DFT results

crystal & symmetry & method & result \\
\hline
ScNbZn₄ & F-43m & r²SCAN & mean Bader basin volume (Sc) 11.6 Å³; mean Bader basin volume (Nb) 19.6 Å³; mean Bader basin volume (Zn) 15.9 Å³ \\
C17H11Cl2CuN3 & P-1 & r2SCAN+rVV10 & mean Bader basin volume (Cu) 10.8 Å³; mean Bader basin volume (C) 9.9 Å³; mean Bader basin volume (N) 12.4 Å³; mean Bader basin volume (H) 6.2 Å³; mean Bader basin volume (Cl) 33.3 Å³ \\
Ba₂AuZn₄Ga₃ & P-4m2 & r²SCAN & mean Bader basin volume (Ba) 26.1 Å³; mean Bader basin volume (Au) 26.2 Å³; mean Bader basin volume (Zn) 18.8 Å³; mean Bader basin volume (Ga) 22.6 Å³ \\
Dy₂O₂(CN₂) & P-3m1 & r²SCAN & mean Bader basin volume (Dy) 13.8 Å³; mean Bader basin volume (C) 7.5 Å³; mean Bader basin volume (O) 13.3 Å³; mean Bader basin volume (N) 17.6 Å³ \\